formula, symmetry, system, functional, remark, result
Cu2PbNP, P4/mmm, P = 2 GPa, DFT (PBE), -, density of states within about 0.2 eV of the Fermi level 0.617 states/eV per atom
VZr2N3 (vanadium zirconium nitride), I4/mmm, in the unit cell of HfZr2N3, DFT (PBEsol), -, density of states within about 0.2 eV of the Fermi level 0.560 states/eV per atom; spin polarisation near the Fermi level 38.21 %; largest spin moment on one atom 1.382 μB
intermetallic Li2AgBi, F-43m, -, WC, doubtful, density of states within about 0.2 eV of the Fermi level 0.071 states/eV per atom
gamma''-Ni3Nb, I4/mmm, -, DFT (PBE), -, density of states within about 0.2 eV of the Fermi level 0.435 states/eV per atom; mean Fermi velocity 3.924 10⁵ m/s